Calculated properties

[r2SCAN meta-GGA] Cr2Pt5Al (space group Pbam, orthorhombic): avg. Bader charge (Cr) = 1.11 e, avg. Bader charge (Pt) = -0.88 e, avg. Bader charge (Al) = 2.15 e
[r2SCAN meta-GGA] Ca6Zn5Si (space group Cmmm, orthorhombic): closest Ca–Zn contact distance = 3.10 angstrom, closest Ca–Si contact distance = 3.12 angstrom